Crystal, Method, Remark, "E(dimer) − 2E(monomer), per dimer [eV]"
gaseous In(NMe2)3, rev-vdW-DF2//r2SCAN+rVV10, only r2SCAN+rVV10 has a lab check's verdict, -1.82